Calculated properties

Task: estimate the DFT (PBEsol) result for K2AlBZrO6 in R3m (remark: doubtful: it includes the strain energy of another functional's geometry).
Answer: E_mix (ref. K2B2ZrO6 and K2Al2ZrO6, both R-3m) 27.81 meV/atom